Cd3ZnSe4 (P-43m, No. 215); r2SCAN+rVV10; density: 5.57 g/cc; energy relative to competing phases: 9 meV per atom; cohesive energy per atom: 2.80 eV/atom
Bi2O3(SeO4) (P2_1/c, No. 14); r2SCAN+rVV10; density: 7.57 g/cc; energy relative to competing phases: 167 meV per atom; cohesive energy per atom: 3.66 eV/atom